Within r²SCAN molecular dynamics, one impact of a neutral 5 eV O atom on substrate-free single-layer h-BN (incident along the normal, aimed at a point 0.1 Å from the highest B atom, on a line that passes 0.10 Å from B at the top and 1.38 Å from N at the top, slab at 0 K) (remark: the total energy wasn't well conserved; one trajectory, not a mean) is found to have an energy of the most energetic B recoil in the target of 2.07 eV and an energy of the most energetic N recoil in the target of 0.66 eV.